First-principles data

r²SCAN+U gives Li4MnW3O12 [P2, monoclinic] a calculated least direct gap of 2.16 eV and a calculated band gap with spin-orbit coupling of 1.97 eV. r2SCAN meta-GGA predicts that LiScNiPb [F-43m, cubic] has a calculated least direct gap of 0.96 eV and a calculated band gap with spin-orbit coupling of 0.44 eV. HSE06 hybrid DFT predicts that NaBaScSi2O7 [P21/m] has a calculated least direct gap of 6.39 eV and a calculated band gap with spin-orbit coupling of 6.39 eV. HSE06 hybrid DFT gives Ba3SiS5 [Pnma] a calculated least direct gap of 3.82 eV and a calculated band gap with spin-orbit coupling of 3.80 eV. HSE06 hybrid DFT predicts that PaOSeCl [R3m, rhombohedral] has a calculated least direct gap of 2.41 eV, a calculated band gap with spin-orbit coupling of 1.80 eV and a calculated least direct gap with spin-orbit coupling of 2.14 eV. HSE06 hybrid DFT predicts that CsKTiS3 [C2/c, monoclinic] has a calculated least direct gap of 2.37 eV and a calculated band gap with spin-orbit coupling of 2.36 eV. HSE06 hybrid DFT predicts that CuRe2O8 [P-1, triclinic] has a calculated least direct gap of 3.73 eV and a calculated band gap with spin-orbit coupling of 3.69 eV. r²SCAN+rVV10 predicts that Cs3AgMg2Br8 [P-3m1, trigonal] has a calculated least direct gap of 3.71 eV. HSE06 hybrid DFT predicts that C14H18Br2HgN2 [P-1, triclinic] has a calculated least direct gap of 4.61 eV, a calculated band gap with spin-orbit coupling of 4.56 eV and a calculated least direct gap with spin-orbit coupling of 4.56 eV. HSE06 hybrid DFT gives Cu2RuCl6 [R-3] a calculated least direct gap of 0.76 eV. HSE06 hybrid DFT gives C17H17NO5 [P-1] a calculated least direct gap of 4.10 eV and a calculated band gap with spin-orbit coupling of 4.08 eV. HSE06 hybrid DFT gives Ra2OAtF [C2/m] a calculated least direct gap of 3.64 eV, a calculated band gap with spin-orbit coupling of 2.99 eV and a calculated least direct gap with spin-orbit coupling of 3.01 eV. HSE06 hybrid DFT gives Ba3(BO3)2 [R-3c, rhombohedral] a calculated least direct gap of 6.08 eV and a calculated band gap with spin-orbit coupling of 6.02 eV. HSE06 hybrid DFT predicts that CeOAt [P4/nmm, tetragonal] has a calculated least direct gap of 3.58 eV. HSE06 hybrid DFT gives YH2Br [R-3m, rhombohedral] a calculated least direct gap of 2.70 eV and a calculated band gap with spin-orbit coupling of 2.40 eV. HSE06 hybrid DFT predicts that MnIn2SnCl6 [R-3, rhombohedral] has a calculated least direct gap of 3.37 eV and a calculated band gap with spin-orbit coupling of 3.21 eV. r²SCAN+rVV10 predicts that CsSmSe2 [R-3m, rhombohedral] (remark: 4f levels left out) has a calculated least direct gap of 2.67 eV. HSE06 hybrid DFT gives BeFeGe2O6 [C2/c, monoclinic] a calculated least direct gap of 2.95 eV. HSE06 hybrid DFT predicts that ZrTe5 [Cm, monoclinic] has a calculated least direct gap of 0.91 eV, a calculated band gap with spin-orbit coupling of 0.30 eV and a calculated least direct gap with spin-orbit coupling of 0.52 eV. Experiment gives ZrTe5 (Cmcm) a band gap of 0.01 eV (single crystal, approximate, chemical vapour transport grown, resistivity peak at 145 K). HSE06 hybrid DFT gives SrY2Se4 [Cmcm, orthorhombic] a calculated least direct gap of 2.17 eV and a calculated band gap with spin-orbit coupling of 1.69 eV. HSE06 hybrid DFT predicts that RbCuBr2F [P21/m] has a calculated least direct gap of 2.27 eV. HSE06 hybrid DFT predicts that Cs2Mg3F8 [C2/m, monoclinic] has a calculated least direct gap of 8.11 eV and a calculated band gap with spin-orbit coupling of 7.99 eV. HSE06 hybrid DFT gives LaBO3 [Cmcm, orthorhombic] a calculated least direct gap of 6.49 eV and a calculated band gap with spin-orbit coupling of 6.45 eV. HSE06 hybrid DFT gives K2Be5As4 [Cmcm, orthorhombic] a calculated least direct gap of 2.10 eV and a calculated band gap with spin-orbit coupling of 1.76 eV.